Computed values

compound & symmetry & functional & density ρ [g/cm³] & mean nearest-neighbour (NN) spacing [angstrom] & lattice parameter a [angstrom] & cell parameter along the b axis [angstrom] & unit-cell edge length c [angstrom] & lattice parameter β (conventional cell) [degrees] \\
\hline
Rb$_{6}$Tl$_{3}$As$_{2}$P & C2 & DFT (r2SCAN) & 4.590 & 3.177 & 10.30 & 13.26 & 6.975 & 96.94 \\